First-principles data

Task: estimate the r2SCAN result for tetragonal ordered MgSe0.25Te0.75 [P-4m2, tetragonal].
Answer: ρ 3.654 g/cm^3, mean nearest-neighbour (NN) spacing 2.724 Å, lattice parameter a 4.490 Å, lattice parameter c 12.60 Å and average Mg-site bond length (4 nearest neighbors) 2.744 Å

Task: estimate the r2SCAN result for rhombohedral FGeSr [R-3m, rhombohedral].
Answer: ρ 4.760 g/cm^3, mean nearest-neighbour (NN) spacing 2.518 Å, lattice parameter a 4.086 Å, lattice parameter c 25.95 Å and mean first-shell distance at the Ge site 2.565 Å

Experimentally, O4Sr2Ti (I4/mmm) has a density of 4.7 g/cm³.
Q: What does r2SCAN give for orthorhombic O4Sr2Ti [Pbam, orthorhombic]?
A: The ρ is 4.940 g/cm^3, the mean nearest-neighbour (NN) spacing is 2.115 Å, the lattice parameter a is 6.019 Å, the b-axis lattice constant is 9.858 Å, the lattice parameter c is 3.253 Å and the average Ti-site bond length (6 nearest neighbors) is 2.033 Å.

Task: estimate the r2SCAN result for hexagonal Ga4NP3 [P6_3mc, hexagonal].
Answer: ρ 4.525 g/cm^3, mean nearest-neighbour (NN) spacing 2.118 Å, lattice parameter a 7.355 Å, lattice parameter c 6.045 Å, N–neighbour distance averaged over the 4 closest atoms 2.005 Å and P–neighbour distance averaged over the 4 closest atoms 2.351 Å

Q: What does r2SCAN give for rhombohedral InPd [R-3m, rhombohedral]?
A: The ρ is 10.10 g/cm^3, the mean nearest-neighbour (NN) spacing is 2.790 Å, the lattice parameter a is 3.151 Å, the lattice parameter c is 12.69 Å and the shortest interatomic distance involving Pd is 2.790 Å.

Experiment gives unstrained Cu2O (cubic, Pn-3m) a density of 6 g/cm³ (298 K).
Q: What does r2SCAN give for cuprite Cu2O (+1% biaxial strain in the (110) plane)?
A: The ρ is 6.198 g/cm^3, the mean nearest-neighbour (NN) spacing is 1.840 Å, the shortest O nearest-neighbour distance is 1.839 Å, the first-shell O bond distance (max.) is 1.841 Å and the εzz (z normal to the (110) plane) is -1.800 %.

Task: estimate the PBEsol result for hexagonal GaRu6Sn4Zn [P6/mmm, hexagonal].
Answer: ρ 9.077 g/cm^3, mean nearest-neighbour (NN) spacing 2.696 Å, lattice parameter a 5.382 Å, lattice parameter c 8.870 Å and average Ru-site bond length (10 nearest neighbors) 2.698 Å

Task: estimate the r2SCAN result for tetragonal In2MgN4Sn [I-42m, tetragonal].
Answer: ρ 6.025 g/cm^3, mean nearest-neighbour (NN) spacing 2.101 Å, lattice parameter a 4.920 Å, lattice parameter c 9.764 Å and average In-site bond length (4 nearest neighbors) 2.160 Å

Task: estimate the r2SCAN result for In2SbAlAs4 [R3m].
Answer: ρ 5.021 g/cm^3, mean nearest-neighbour (NN) spacing 2.594 Å, lattice parameter a 4.496 Å, lattice parameter c 38.44 Å and average Sb-site bond length (4 nearest neighbors) 2.614 Å

Q: What does r2SCAN give for rhombohedral Al2O6SrTi [R-3, rhombohedral]?
A: The ρ is 3.764 g/cm^3, the mean nearest-neighbour (NN) spacing is 1.946 Å, the lattice parameter a is 4.964 Å, the lattice parameter c is 17.70 Å and the average Sr-site bond length (6 nearest neighbors) is 2.531 Å.

Task: estimate the r2SCAN result for L12 Ni3Pt (+2% biaxial strain in the (110) plane).
Answer: ρ 12.64 g/cm^3, mean nearest-neighbour (NN) spacing 2.525 Å, shortest Pt nearest-neighbour distance 2.525 Å, first-shell Pt bond distance (max.) 2.613 Å and εzz (z normal to the (110) plane) -1.421 %

Task: estimate the HSE06 result for orthorhombic ordered In0.75Al0.25As0.5P0.5 [Pmm2, orthorhombic].
Answer: ρ 4.737 g/cm^3, mean nearest-neighbour (NN) spacing 2.496 Å, lattice parameter a 4.172 Å, b-axis lattice constant 8.323 Å, lattice parameter c 5.888 Å and P–neighbour distance averaged over the 4 closest atoms 2.524 Å